r2SCAN+rVV10 gives AgSn$_{2}$SbSe$_{4}$ (space group P2/m, no. 10) a shortest Ag–Se distance of 2.82 Å, a shortest Sb–Se distance of 2.87 Å and a shortest Sn–Se distance of 2.93 Å.